Computed values

crystal, symmetry, functional, atomic volume [Å3/atom]
hexagonal LiCu2Ga, P63/mmc, r2SCAN, 13.1